| crystal | case | functional | remark | result |
|---|---|---|---|---|
| a free-standing (010) film of 6 cation layers cut from monoclinic (P21/c) HfO2 | in-plane lattice relaxed, with areas as cut, bare | r2SCAN+rVV10 | not checked against measurements; the k-mesh can miss a band edge | electron affinity (from the bulk band edge, mean of both faces) 3.69 eV |
| unsupported 6-cation-layer (100) slab cleaved from ferroelectric o-ZrO2 (Pca21) | c as the polar axis, biaxial strain of +3%, no adsorbates | r2SCAN+rVV10 | not checked against measurements; it may have no barrier to the lower form; only metastable; the k-mesh can miss a band edge | electron affinity (from the bulk band edge, face with the higher vacuum level) 3.38 eV; electron affinity (from the bulk band edge, face with the lower vacuum level) 3.23 eV |
| a free-standing (001) film of 2 cation layers cut from monoclinic (P21/c) Hf0.5Zr0.5O2 | Hf and Zr in alternate planes, with 2 × (O replaced by 2 F) on each face per 27 Å² cell | r2SCAN+rVV10 | not checked against measurements; the k-mesh can miss a band edge | electron affinity (from the bulk band edge, face with the higher vacuum level) 5.48 eV; electron affinity (from the bulk band edge, face with the lower vacuum level) 5.37 eV |